DFT results

1. Zr$_{2}$NiP$_{2}$ (space group P6$_{3}$/mmc, No. 194), DFT-r2SCAN optimised crystal structure: r2SCAN + spin-orbit coupling + Boltzmann transport with a constant mean free path (remark: the same calculation in r2SCAN missed its lab check) ordinary R$_{H}$ at 295 K (H ∥ a, low-field limit, negative if electron-like) -13.5 ×10⁻¹⁰ m³/C, ordinary Hall coefficient R$_{0}$ in the low-field limit (T = 295 K, H ∥ c, negative for electrons) -17.8 ×10⁻¹⁰ m³/C, directionally averaged low-field Hall coefficient R$_{0}$ at T = 295 K -14.9 ×10⁻¹⁰ m³/C
2. monoclinic HfO$_{2}$, Fe-for-Hf substitution (Fe$_{Hf}$), M$_{tot}$ = 6 μ_B at q = +2, M$_{tot}$ = 5 μ_B at q = +1: HSE06 (remark: the same atoms are lower as another defect; the spin is unsure; the host itself traps this carrier about as well) ε(+2/+1) − E$_{v}$ 0.30 eV, E$_{c}$ − ε(+2/+1) 5.42 eV